Within r²SCAN0, Y8BiSc7O24 (P-1) is found to have a theoretical density of 5.39 g/cm^3 and an energy above the convex hull of competing phases of 63 meV/atom. Within r²SCAN, ZnSnSbP (I212121) is found to have a theoretical density of 5.22 g/cm^3 and an E_coh of 2.80 eV per atom.